Computed values

crystal & system & theory & remark & E$_{seg}$ relative to a substitutional site in bulk NiSi (negative if bound) [eV] \\
\hline
Cl substitution for Ni at the (011) TB in MnP-type NiSi & Ni-site substitution at the site of greatest compression, GB area per solute 0.66 nm² & r2SCAN meta-GGA & not checked against measurements & -0.04 \\